the reaction Rh(CH2CHCH2)(CO)2* + O* → Rh(CH2CHCH2)(CO)* + CO2* on Rh(211) precovered with 7.5 O per nm², 1.07 nm² cell
functional: RPBE//rev-vdW-DF2
remark: the layer rearranges into a higher form than its reference, and a lower one may exist; the barrier may be too low, as DFT didn't follow the whole path; DFT didn't follow the whole path
transition-state energy relative to the separately adsorbed reactants: 1.34 eV

reaction ZrCpCl3* + SiH3* → ZrCpCl2* + SiH3Cl* on Si-terminated ZrSi2(021) (axes c < a < b)
functional: r²SCAN+rVV10//rev-vdW-DF2
remark: the same calculation in rev-vdW-DF2 missed its lab check
transition-state energy relative to the separately adsorbed reactants: 1.17 eV

the reaction Ru(CH3CH(CH2)CH3)Cl3* + H* → RuCl3* + CH3CH(CH3)CH3* on Al/Ru-terminated RuAl(110)
functional: optB88-vdW//rev-vdW-DF2
remark: the same calculation in rev-vdW-DF2 missed its lab check
transition-state energy relative to the separately adsorbed reactants: 0.88 eV

reaction MoBr* + H* → Mo* + HBr* on Si-terminated hexagonal MoSi2(10-11)
functional: r²SCAN+rVV10//rev-vdW-DF2
remark: the same calculation in rev-vdW-DF2 missed its lab check; the saddle is mainly another motion than the bond's breaking; the top lies below the separated reactants or products
transition-state energy relative to the separately adsorbed reactants: 2.64 eV

Pt(acac)2 + O → Pt(acac) + CH₃C(O)₂CHC(CH₃)O, all adsorbed on Pt(111), acac: acetylacetonate
functional: RPBE//rev-vdW-DF2
remark: the saddle is only one stage's, and another may be higher; DFT didn't follow the whole path
transition-state energy relative to the separately adsorbed reactants: 1.86 eV

elementary step NbCl₅(ads) + H(ads) → NbCl₄(ads) + HCl(ads) on Si-terminated NbSi₂(101̄2) at a precoverage of 9.8 H nm⁻², surface cell area 1.53 nm²
functional: optB88-vdW//rev-vdW-DF2
remark: the same calculation in rev-vdW-DF2 missed its lab check on clean surfaces' barriers; the surface itself rearranges; the layer rearranges into a higher form than its reference, and a lower one may exist
transition-state energy relative to the separately adsorbed reactants: 1.69 eV
transition-state energy relative to that on the clean surface, both referenced to the gas phase: 0.83 eV

step IrCl(CO)₃* + Al* → Ir(CO)₃* + AlCl* on Ir(111) with a preadsorbed Al coverage of 11.6 nm⁻², surface cell area 1.03 nm²
functional: rev-vdW-DF2
remark: this method missed its lab check on clean surfaces' barriers; the surface itself rearranges; an adsorbed state may be short-lived; it may split as it lands; the layer rearranges into a higher form than its reference, and a lower one may exist; the barrier may be too high, as the path starts above the reactants' lowest state; the search may have missed a lower arrangement of the layer; the path may rise further; only an estimate, as no saddle converged
transition-state energy relative to the separately adsorbed reactants: 1.51 eV

reaction Ni(tmeda)Cl* + Al(CH3)3Cl* → Ni(tmeda)(CH3)Cl* + Al(CH3)2Cl* on Al-terminated NiAl(100), tmeda: tetramethylethylenediamine
functional: rev-vdW-DF2
remark: this method missed its lab check; a bond is so stretched that an adsorbate may be little more than its pieces; close to its periodic image, so may depend on the cell's size; the barrier may be far too high, as the path may not begin at the reactant's lowest pose; only an estimate, as no saddle converged
transition-state energy relative to the separately adsorbed reactants: 0.91 eV

the reaction MoO2Br2* + B* → MoO2Br* + BBr* on Mo(321) precovered with 16.2 B per nm², 1.11 nm² cell
functional: RPBE//rev-vdW-DF2
remark: it may split as it lands; the search may have missed a lower arrangement of the layer
transition-state energy relative to the separately adsorbed reactants: 1.02 eV

reaction TiCpCl3* + SiCl3* → TiCpCl2* + SiCl4* on Si/Ti-terminated C54-TiSi2(131) (axes a < b < c)
functional: optB88-vdW//rev-vdW-DF2
remark: the same calculation in rev-vdW-DF2 missed its lab check; only an estimate, as no saddle converged; the top lies below the separated reactants or products
transition-state energy relative to the separately adsorbed reactants: 0.78 eV

Al(C₂H₅)₃* + CuI* -> Al(C₂H₅)₃I* + Cu* on Al/Cu-terminated η2 CuAl (001) (lattice parameters b < c < a)
functional: r²SCAN+rVV10//rev-vdW-DF2
remark: the same calculation in rev-vdW-DF2 missed its lab check; only an estimate, as no saddle converged; the top lies below the separated reactants or products
transition-state energy relative to the separately adsorbed reactants: 0.74 eV

reaction Ru(Me-amd)2(CO)2* + O* → Ru(Me-amd)(CO)2* + CH3NC(CH3)(O)NCH3* on Ru(0001), Me-amd: N,N'-dimethylacetamidinate
functional: optB88-vdW//rev-vdW-DF2
remark: the same calculation in rev-vdW-DF2 missed its lab check; the saddle is only one stage's, and another may be higher; the barrier may be far too high, as the path may not begin at the reactant's lowest pose; DFT didn't follow the whole path
transition-state energy relative to the separately adsorbed reactants: 2.37 eV

elementary step W(CH₃)Br₄* + H* → WBr₄* + CH₄* on W(110)
functional: r²SCAN+rVV10//rev-vdW-DF2
remark: the same calculation in rev-vdW-DF2 missed its lab check; the barrier may be far too high, as the path may not begin at the reactant's lowest pose; the path's real top is probably higher; only an estimate, as no saddle converged
transition-state energy relative to the separately adsorbed reactants: 0.79 eV

the reaction Sc(N(CH3)2)3* + H* → Sc(N(CH3)2)2* + HN(CH3)2* on Al/Sc-terminated Al3Sc(111) precovered with 10.3 H per nm², 2.03 nm² cell
functional: optB88-vdW//rev-vdW-DF2
remark: the same calculation in rev-vdW-DF2 missed its lab check on clean surfaces' barriers; the surface itself rearranges; the barrier may be too low, as DFT didn't follow the whole path; DFT didn't follow the whole path
transition-state energy relative to the separately adsorbed reactants: 0.98 eV

reaction of adsorbed Ni(tmeda)Cl₂ with adsorbed AlI₃ to give adsorbed Ni(tmeda)Cl and adsorbed AlClI₃ on Al-terminated Ni₂Al₃(101̄1), tmeda: tetramethylethylenediamine
functional: rev-vdW-DF2
remark: this method missed its lab check; further bonds break past the saddle
transition-state energy relative to the separately adsorbed reactants: 0.30 eV

reaction Hf(N(CH3)2)CpN* + H* → HfCpN* + HN(CH3)2* on Hf/N-terminated HfN(100)
functional: optB88-vdW//rev-vdW-DF2
remark: the same calculation in rev-vdW-DF2 missed its lab check; the saddle is only one stage's, and another may be higher; DFT didn't follow the whole path
transition-state energy relative to the separately adsorbed reactants: 2.25 eV

ZrI₄* + AlH₃* → AlH₃I* + ZrI₃* over Al-terminated ZrAl₃(110) in the D0_23 structure
functional: r²SCAN+rVV10//rev-vdW-DF2
remark: the same calculation in rev-vdW-DF2 missed its lab check
transition-state energy relative to the separately adsorbed reactants: 0.89 eV

H₂O_ads + Cl_ads → HCl_ads + OH_ads on mixed Al/Cu-terminated θ-CuAl₂(101)
functional: r²SCAN+rVV10//rev-vdW-DF2
remark: the same calculation in rev-vdW-DF2 missed its lab check; the top lies below the separated reactants or products
transition-state energy relative to the separately adsorbed reactants: 0.74 eV

surface reaction Ni(tmeda)Cl₂(a) + Si(a) → Ni(tmeda)Cl(a) + SiCl(a) on a Ni(111) slab, tmeda: tetramethylethylenediamine
functional: r²SCAN+rVV10//rev-vdW-DF2
remark: the same calculation in rev-vdW-DF2 missed its lab check; the path may rise further; only an estimate, as no saddle converged; the top lies below the separated reactants or products
transition-state energy relative to the separately adsorbed reactants: -0.14 eV

CoCl₂* + Si* → CoCl* + SiCl* on CoSi₂(111) (Si termination, precovered with 16.1 Si per nm²), surface cell area 1.12 nm²
functional: RPBE//rev-vdW-DF2
remark: it may split as it lands; the barrier may be too low, as DFT didn't follow the whole path; DFT didn't follow the whole path
transition-state energy relative to the separately adsorbed reactants: 0.20 eV

reaction HfCpCl3* + SiI3* → HfCpCl2* + SiClI3* on Si-terminated HfSi(210) (axes b < c < a)
functional: r²SCAN+rVV10//rev-vdW-DF2
remark: the same calculation in rev-vdW-DF2 missed its lab check; an adsorbate has partly split; the barrier may be too low, as DFT didn't follow the whole path
transition-state energy relative to the separately adsorbed reactants: 1.89 eV